With DFT-HSE06, we obtain for the (100) surface plane of barium chromate(VI) (BaCrO$_4$) in #141 (3.9 Å thin film) a mean distance to the nearest neighbour of 1.798 Å, a distance between the film's outermost nuclei of 2.555 Å and a shortest distance between two atoms of 1.613 Å.